Simulation summary

r2SCAN+U run on NiMn(BO₃)₂ (space group R3̄, #148), temperature: 300 (remark: without scattering by spins) finished: maximum directional κL at 300 K from the r2SCAN+U phonon Boltzmann transport equation = 26.49 W m-1 K-1, average lattice thermal conductivity of the isotopically pure crystal at 300 K (BTE, r2SCAN+U) = 24.48 W m-1 K-1, BTE-calculated LTC along the a axis at 300 K using r2SCAN+U = 26.49 W m-1 K-1, lattice thermal conductivity along the b axis at 300 K (BTE, r2SCAN+U) = 26.49 W m-1 K-1, κL along c at 300 K (r2SCAN+U, phonon BTE) = 18.77 W m-1 K-1
r2SCAN+U run on WBO₃ (space group R3̄c, #167), temperature: 300, grain: 20 (remark: without scattering by spins) finished: maximum directional κL at 300 K from the r2SCAN+U phonon Boltzmann transport equation = 36.11 W m-1 K-1, average lattice thermal conductivity of the isotopically pure crystal at 300 K (BTE, r2SCAN+U) = 36.04 W m-1 K-1, BTE-calculated LTC along the a axis at 300 K using r2SCAN+U = 36.11 W m-1 K-1, lattice thermal conductivity along the b axis at 300 K (BTE, r2SCAN+U) = 36.11 W m-1 K-1, κL along c at 300 K (r2SCAN+U, phonon BTE) = 33.44 W m-1 K-1
r2SCAN+U run on Lu₂MoO₆ (lutetium molybdenum oxide) (space group P2/c, #13), temperature: 300 finished: maximum directional κL at 300 K from the r2SCAN+U phonon Boltzmann transport equation = 5.12 W m-1 K-1, average lattice thermal conductivity of the isotopically pure crystal at 300 K (BTE, r2SCAN+U) = 4.41 W m-1 K-1, Γ_4ph/Γ_total of heat-carrying phonons at 300 K (r2SCAN+U, BTE) = 5.0 %, MFP above which phonons contribute half of κL at 300 K from the Boltzmann transport equation with r²SCAN+U = 44.5 nm, BTE-calculated LTC along the a axis at 300 K using r2SCAN+U = 3.88 W m-1 K-1, lattice thermal conductivity along the b axis at 300 K (BTE, r2SCAN+U) = 5.12 W m-1 K-1
r2SCAN+U run on CuPtO₂ (copper platinum oxide) (space group Pmna, #53), temperature: 300 (remark: without scattering by spins) finished: maximum directional κL at 300 K from the r2SCAN+U phonon Boltzmann transport equation = 57.97 W m-1 K-1, average lattice thermal conductivity of the isotopically pure crystal at 300 K (BTE, r2SCAN+U) = 52.67 W m-1 K-1, BTE-calculated LTC along the a axis at 300 K using r2SCAN+U = 57.97 W m-1 K-1, lattice thermal conductivity along the b axis at 300 K (BTE, r2SCAN+U) = 41.61 W m-1 K-1, κL along c at 300 K (r2SCAN+U, phonon BTE) = 55.08 W m-1 K-1